Calculated properties

tetragonal MgSiAs2(101) covered by tetragonal TiAl3(001) by r2SCAN+rVV10 with HSE06 band edges (remark: this method failed a lab check: a barrier's change between two metals on one substrate) => Φ_Bn 0.79 eV, Φ_Bp 0.97 eV
cubic AlAs(110) covered by tetragonal CuAl2(110) by r2SCAN+rVV10 with HSE06 band edges (remark: this method failed a lab check: a barrier's change between two metals on one substrate) => Φ_Bn 0.85 eV, Φ_Bp 1.13 eV
a-B2Sr2O5/4H-SiC stack by r2SCAN with hybrid band edges (remark: a learned potential made the glass; this method failed a lab check: barrier for electrons) => conduction band offset (CBO, barrier for electrons) 0.735 eV
Pm-3m FeNi3(110) on Cmcm CaPtO3(110) by r2SCAN+rVV10 with HSE06 band edges (remark: this method failed a lab check: a barrier's change between two metals on one substrate) => Φ_Bn 2.12 eV, Φ_Bp 0.99 eV
oxygen in an interstitial site at the interface of a NiSi2(111) film on Si(111) with type-A orientation, 1.95×10¹⁴ cm⁻² by r2SCAN (remark: an idealized interface; this method failed its lab check) => n-type SBH 0.60 eV, p-type Schottky barrier height 0.18 eV
TiB2/GaN(10-10) interface by r2SCAN with HSE06 band edges (remark: this method failed its lab check) => Φ_Bn 0.77 eV, Φ_Bp 2.38 eV
Pmmn Cu3Sn(100) on Fm-3m Ba2MgWO6(111) by r2SCAN+rVV10 with HSE06 band edges (remark: this method failed a lab check: a barrier's change between two metals on one substrate) => Φ_Bn 1.16 eV, Φ_Bp 3.12 eV
VNi2Ga on Si(110) by r2SCAN with HSE06 band edges (remark: this method failed its lab check) => Φ_Bn 0.50 eV, Φ_Bp 0.62 eV
ZrN/4H-SiC(000-1) interface by r2SCAN with HSE06 band edges (remark: this method failed its lab check) => Φ_Bn 0.75 eV, Φ_Bp 2.39 eV
cubic BP(110) covered by cubic LaS(100) by r2SCAN+rVV10 with HSE06 band edges (remark: this method failed a lab check: a barrier's change between two metals on one substrate) => Φ_Bn 1.25 eV, Φ_Bp 0.70 eV
Hf/SiGe(100) interface by r2SCAN with HSE06 band edges => Φ_Bn 0.25 eV, Φ_Bp 0.78 eV
P41212 Ti5Si4(101) on F-43m BP(110) by r2SCAN+rVV10 with HSE06 band edges (remark: this method failed a lab check: a barrier's change between two metals on one substrate) => Φ_Bn 0.99 eV, Φ_Bp 0.96 eV